Computed values

TaCrScO₆ [P4₂nm] / r²SCAN+U / me* in the ab plane 5.8 m_e / me*[001] 5.1 m_e
SnSr₃Se₄ [P4/mmm] / r²SCAN+rVV10 / me* in the ab plane 0.12 m_e / me*[001] 16 m_e
C₁₃H₁₂O₄ [P2₁] / r²SCAN+rVV10 / electron effective mass along the b axis 5.8 m_e / electron effective mass at 13° from the a axis 48 m_e
BiCaNaCl₆ [P3̄1c] / r²SCAN+rVV10 / me* in the ab plane 1.9 m_e / me*[001] 8.4 m_e
C₁₈H₁₄N₂O₂S₂ [P2₁/c] / r²SCAN+rVV10 / electron effective mass at 3° from the a axis 3.7 m_e / electron effective mass me* at 3° from the (001) normal 18 m_e
Nb₂Ti₂La₂Ba₃O₁₅ [P3̄m1] / r2SCAN / me* in the ab plane 1.3 m_e
Tl4Ta2S11 [P-1] / r²SCAN+rVV10 / effective mass mn* for electrons 5° away from the c axis 2.7 m_e / electron effective mass at 12° from the a axis 4.0 m_e / effective mass of electrons (12° from the normal to the a–c plane) 7.0 m_e
LiRb₂BP₂ [C2/m] / r²SCAN+rVV10 / electron effective mass at 9° from the a axis 0.41 m_e / electron effective mass me* at 9° from the (001) normal 0.89 m_e / electron effective mass along the b axis 1.3 m_e
Rh₃LiK₂F₁₂ [R3̄m] / r2SCAN / me* in the ab plane 6.0 m_e
CaCF [C2/m] / r2SCAN / electron effective mass at 3° from the a axis 0.54 m_e / electron effective mass along the b axis 1.1 m_e / electron effective mass me* at 3° from the (001) normal 2.2 m_e
C₁₂H₈F₆O₃ [P1̄] / r²SCAN+rVV10 / electron effective mass along a 1.8 m_e / effective mass of electrons (8° from the normal to the a–c plane) 38 m_e
H₃PO₃ [Pna2₁] / r²SCAN+rVV10 / me*[001] 1.4 m_e / electron effective mass along the b axis 3.3 m_e / electron effective mass along a 11 m_e
Rb₂PH [Pnma] / r²SCAN+rVV10 / electron effective mass along the b axis 0.28 m_e / me*[001] 0.36 m_e / electron effective mass along a 0.37 m_e
CuAgSe [Cm] / r2SCAN / electron effective mass along the b axis 0.25 m_e / electron effective mass me* at 12° from the (001) normal 0.26 m_e / electron effective mass at 12° from the a axis 0.41 m_e
CrNb2O6 [C2/c] / r²SCAN+U / electron effective mass me* at 3° from the (001) normal 1.2 m_e / electron effective mass along the b axis 1.9 m_e / electron effective mass at 3° from the a axis 3.3 m_e
ErPrNa₂Te₄ [P2/m] / r²SCAN+rVV10 / electron effective mass along the b axis 0.37 m_e / effective electron mass along a* 0.45 m_e / me*[001] 0.70 m_e
MgGeS₃ [P2₁/c] / r²SCAN+rVV10 / effective mass mn* for electrons 2° away from the c axis 0.25 m_e / electron effective mass perpendicular to that direction 0.78 m_e
SnCdCs₂Se₄ [I4̄2m] / r²SCAN+rVV10 / me* in the ab plane 0.53 m_e / me*[001] 0.28 m_e
W₃Lu₂O₁₂ [C2/c] / r2SCAN / me* at 3° from the (100) plane normal 2.1 m_e / electron effective mass along the b axis 3.9 m_e / effective mass mn* for electrons 3° away from the c axis 7.7 m_e
MgAlF5 [Immm] / r2SCAN / electron effective mass along a 0.54 m_e / electron effective mass along the b axis 0.56 m_e / me*[001] 0.60 m_e
Ta₂Co₄O₉ [P3̄c1] / r²SCAN+U / me* in the ab plane 11 m_e / me*[001] 20 m_e
BaZn₂As₂O₈ [P2₁/c] / r2SCAN / electron effective mass along the b axis 0.44 m_e / electron effective mass me* at 11° to [101̄] 0.46 m_e / electron effective mass me* at 8° to [101] 0.47 m_e
PtBaNa₂H₈ [P3̄m1] / r2SCAN / me* in the ab plane 0.53 m_e / me*[001] 0.45 m_e
UGaBr₅ [C2/c] / r²SCAN+U / me* at 19° from the (100) plane normal 32 m_e
SrSb₂O₄ [C2/m] / r²SCAN+rVV10 / me*[001] 0.97 m_e / electron effective mass along the b axis 1.2 m_e / effective electron mass along a* 6.9 m_e
CuLi₅O₂S [P4/mmm] / r2SCAN / me* in the ab plane 0.73 m_e / me*[001] 2.1 m_e
(HBr)2(Se2Br2) [P1] / r²SCAN+rVV10 / electron effective mass me* at 14° to [11̄0] 0.31 m_e / electron effective mass me* at 17° to [110] 1.3 m_e
Al₂ZnS₄ [I4̄] / r2SCAN / me* in the ab plane 0.38 m_e / me*[001] 0.87 m_e
Cs2PaU2S6 [C2/m] / r²SCAN+rVV10 / electron effective mass along the b axis 0.55 m_e / me* at 2° from the (100) plane normal 0.72 m_e / effective mass mn* for electrons 2° away from the c axis 1.3 m_e
PaNI [R3̄m] / r²SCAN+rVV10 / me* in the ab plane 3.7 m_e / me*[001] 22 m_e
C₁₂H₉GdN₂O₈ [Cc] / r²SCAN+rVV10 / me*[001] 2.7 m_e / electron effective mass along the b axis 3.1 m_e
W₃MgK₄O₁₂ [P1̄] / r2SCAN / electron effective mass me* at 6° to [101̄] 1.1 m_e / electron effective mass me* at 9° to [11̄1] 1.3 m_e / electron effective mass me* at 16° to [111] 1.6 m_e